orthorhombic Ti2Co3NiAl10 in Amm2, No. 38, +1.6% [010] uniaxial strain; MACE-MPA-0 (machine-learned potential); energy relative to the unstrained cell: 2.085 meV/atom; uniaxial stress, positive in tension: 2.959 GPa
cubic HfRu3C in Pm-3m, No. 221, +0.8% equibiaxial strain in (110); SevenNet-l3i5 (machine-learned potential); energy relative to the unstrained cell: 1.729 meV/atom; mean in-plane stress, positive in tension: 2.539 GPa
laitakarite (Bi4Se3) in R-3m, No. 166, +2% biaxial strain in (10-10), no Poisson relaxation; r2SCAN+D3(BJ); energy relative to the unstrained cell: 5.984 meV/atom; mean in-plane stress, positive in tension: 1.463 GPa
trigonal NaSrRhF6 in P312, No. 149, +2.4% equibiaxial strain in (0001); PET-MAD-S 1.6 (machine-learned potential); energy relative to the unstrained cell: 2.896 meV/atom; mean in-plane stress, positive in tension: 1.280 GPa
trigonal Ge3Cl2Br4 in P-3m1, No. 164, +1.2% equibiaxial strain in (0001); rev-vdW-DF2; energy relative to the unstrained cell: 1.048 meV/atom; mean in-plane stress, positive in tension: 0.549 GPa
tetragonal FeRh4AuGa2 in P4/mmm, No. 123, +1.5% equibiaxial strain in (001); PBEsol; energy relative to the unstrained cell: 0.621 meV/atom; mean in-plane stress, positive in tension: 0.113 GPa
SrSnO3 in Imma, +3.6% uniaxial strain along [010]; r2SCAN; energy relative to the unstrained cell: 11.11 meV/atom; uniaxial stress, positive in tension: 7.356 GPa
In6AlSb7 in R3m, +1% uniaxial strain along [0001]; PBEsol; energy relative to the unstrained cell: 0.734 meV/atom; uniaxial stress, positive in tension: 0.707 GPa
tetragonal Sr3Zn in P4/mmm, No. 123, +2% equibiaxial strain in (001); PET-MAD-S 1.6 (machine-learned potential); energy relative to the unstrained cell: 3.370 meV/atom; mean in-plane stress, positive in tension: 0.615 GPa
Ag2SnSe3 in Cmc21, -4.5% biaxial strain in the (001) plane; r2SCAN; energy relative to the unstrained cell: 22.17 meV/atom; mean in-plane stress, positive in tension: -2.676 GPa
trigonal RhCo5Ni4 in P3m1, No. 156, -0.75% equibiaxial strain in (0001); MACE-MPA-0 (machine-learned potential); energy relative to the unstrained cell: 1.768 meV/atom; mean in-plane stress, positive in tension: -3.386 GPa
monoclinic ordered Hg0.5Zn0.5Se in Cm, No. 8, +0.75% [11-20] uniaxial strain; PET-MAD-S 1.6 (machine-learned potential); energy relative to the unstrained cell: 0.214 meV/atom; uniaxial stress, positive in tension: 0.358 GPa
tetragonal ordered In0.2Ga0.4Al0.4P in I-4m2, No. 119, -1.5% equibiaxial strain in (001); PET-OMat-S (machine-learned potential); energy relative to the unstrained cell: 3.737 meV/atom; mean in-plane stress, positive in tension: -1.854 GPa
MgPbSnTe3 in P3m1, +3% uniaxial strain along [0001]; PET-OMat-S (machine-learned potential); energy relative to the unstrained cell: 3.480 meV/atom; uniaxial stress, positive in tension: 1.223 GPa
orthorhombic Mn3FeCo2Ni6 in Pmm2, No. 25, -2% equibiaxial strain in (001); MEAM (force field); energy relative to the unstrained cell: 9.106 meV/atom; mean in-plane stress, positive in tension: -6.474 GPa
tetragonal Na3GaI4 in I4/mmm, No. 139, -3% [110] uniaxial strain; AM05; energy relative to the unstrained cell: 1.574 meV/atom; uniaxial stress, positive in tension: -0.568 GPa
tetragonal Sc2Ni9Ga in P4/mmm, No. 123, +2.4% equibiaxial strain in (001); r2SCAN (remark: doubtful); energy relative to the unstrained cell: 7.948 meV/atom; mean in-plane stress, positive in tension: 4.218 GPa
rhombohedral LiCo2IO6 in R3, No. 146, +1.5% equibiaxial strain in (10-10); PBEsol; energy relative to the unstrained cell: 2.719 meV/atom; mean in-plane stress, positive in tension: 3.246 GPa
ordered Hf0.5Zr0.5STe, freestanding sheet, uniaxial strain of +1.5% in the sheet plane, transverse to the shortest primitive vector; CHGNet 0.3.0 (machine-learned potential); energy relative to the unstrained cell: 0.565 meV/atom; uniaxial stress, positive in tension: 0.282 N/m
orthorhombic Ba2HgSbBi in Cmc21, No. 36, -0.75% equibiaxial strain in (001); SevenNet-l3i5 (machine-learned potential); energy relative to the unstrained cell: 0.499 meV/atom; mean in-plane stress, positive in tension: -0.263 GPa
La2NiO4 in I4/mmm, +4.5% uniaxial strain along [001], other dimensions held; r2SCAN (remark: not the ground state; doubtful: two programs disagree under PBEsol); energy relative to the unstrained cell: 21.71 meV/atom
rhombohedral SiCl3 in R-3, No. 148, +0.75% shear, axes [1-100] and [11-20]; HSE06+D3; energy relative to the unstrained cell: 0.026 meV/atom; shear stress: 0.025 GPa
B1 zinc oxide, uniaxially strained by +1.5% along [001], zero transverse strain; r2SCAN; energy relative to the unstrained cell: 1.677 meV/atom; uniaxial stress, positive in tension: 3.590 GPa
hexagonal ScAuAl in P-62c, No. 190, +0.8% equibiaxial strain in (10-10); HSE06 (remark: doubtful: the k-mesh, or the interpolation on it, may be too coarse); energy relative to the unstrained cell: 1.297 meV/atom
AuS2Cl in C2221, +1% uniaxial strain along [100], other dimensions held; PET-OMAD-S+D3(BJ) (machine-learned potential) (remark: doubtful: it relaxed to a cell whose proportions differ from the given one's by over 8%); energy relative to the unstrained cell: 0.842 meV/atom; uniaxial stress, positive in tension: 1.203 GPa
trigonal IrPt4Ag3 in P3m1, No. 156, +1% equibiaxial strain in (0001); PET-OMat-S (machine-learned potential); energy relative to the unstrained cell: 3.087 meV/atom; mean in-plane stress, positive in tension: 2.942 GPa
hexagonal MgIn2S4 (magnesium indium sulfide) in P63mc, No. 186, -0.5% [1-100] uniaxial strain; rev-vdW-DF2; energy relative to the unstrained cell: 0.111 meV/atom; uniaxial stress, positive in tension: -0.269 GPa
tetragonal La2AsN in P4/mmm, No. 123, uniaxially strained by +2.4% along [110], zero transverse strain; r2SCAN; energy relative to the unstrained cell: 7.218 meV/atom; uniaxial stress, positive in tension: 3.779 GPa
ZrMo2SiC4 in P3m1, +0.5% biaxial strain in the (11-20) plane; PET-OMAD-S (machine-learned potential); energy relative to the unstrained cell: 0.500 meV/atom; mean in-plane stress, positive in tension: 1.326 GPa
rhombohedral Hg7Se5Te2 in R3m, No. 160, +0.75% equibiaxial strain in (0001); r2SCAN; energy relative to the unstrained cell: 0.813 meV/atom; mean in-plane stress, positive in tension: 0.573 GPa
rhombohedral ordered In0.4Ga0.6As0.6Sb0.4 in R3m, No. 160, +1.5% [0001] uniaxial strain; r2SCAN; energy relative to the unstrained cell: 1.971 meV/atom; uniaxial stress, positive in tension: 1.565 GPa
SnMg2F6 in P-62m, +1% uniaxial strain along [0001], other dimensions held; PET-OMat-S (machine-learned potential); energy relative to the unstrained cell: 0.432 meV/atom; uniaxial stress, positive in tension: 0.970 GPa